First-principles data

We ran RPBE on Sc₃SiB₅ (R32, No. 155) (compare: mixture) and found that its volume in RPBE is 11.33 Å³ per atom and its formation energy in RPBE is -0.725 eV per atom.
We ran RPBE on yttrium bismuth telluride (Y₆Bi₅Te₇) (C222, No. 21) (compare: mixture) and found that its volume in RPBE is 30.93 Å³ per atom and its formation energy in RPBE is -1.011 eV per atom.
When intermetallic LuZrCdTl₅ (P4/mmm, No. 123) (compare: mixture) is calculated with RPBE, the volume in RPBE is 26.22 Å³ per atom and the formation energy in RPBE is 0.003 eV per atom.
We ran RPBE on lutetium tantalum nitride (Lu₂Ta₃N₄) (P6₃/mmc, No. 194) (compare: mixture) and found that its volume in RPBE is 12.80 Å³ per atom and its formation energy in RPBE is -1.148 eV per atom.
We ran RPBE on LiSi₇B₆ (Cmce, No. 64) (compare: mixture) and found that its volume in RPBE is 14.16 Å³ per atom and its formation energy in RPBE is -0.062 eV per atom.
We ran RPBE on cobalt gallium arsenide (Co₂GaAs) (Pmm2, No. 25) (compare: mixture) and found that its volume in RPBE is 14.36 Å³ per atom and its formation energy in RPBE is -0.176 eV per atom.
We ran RPBE on potassium lithium lutetium oxide (KLiLu₂O₄) (R3m, No. 160) (compare: mixture) and found that its volume in RPBE is 14.80 Å³ per atom and its formation energy in RPBE is -2.630 eV per atom.
When intermetallic Y₅Ir₂Bi (I4/mcm, No. 140) (compare: mixture) is calculated with RPBE, the volume in RPBE is 27.04 Å³ per atom and the formation energy in RPBE is -0.754 eV per atom.
When Hf₂ZnGe₂As₂ (P4̄m2, No. 115) (compare: mixture) is calculated with RPBE, the volume in RPBE is 19.57 Å³ per atom and the formation energy in RPBE is -0.482 eV per atom.
We ran RPBE on palladium germanide (Pd₈Ge) (Cmmm, No. 65) (compare: mixture) and found that its volume in RPBE is 16.28 Å³ per atom and its formation energy in RPBE is -0.181 eV per atom.
When Ba₂SrC₆F₅ (P6̄m2, No. 187) (compare: mixture) is calculated with RPBE, the volume in RPBE is 14.18 Å³ per atom and the formation energy in RPBE is -1.968 eV per atom.
We ran RPBE on ZrNb5 (P-3m1) (compare: elements) and found that its volume in RPBE is 19.20 Å³ per atom and its formation energy in RPBE is 0.053 eV per atom.
When Li3SnGe2 (Cmcm) (compare: mixture) is calculated with RPBE, the volume in RPBE is 19.87 Å³ per atom and the formation energy in RPBE is -0.215 eV per atom.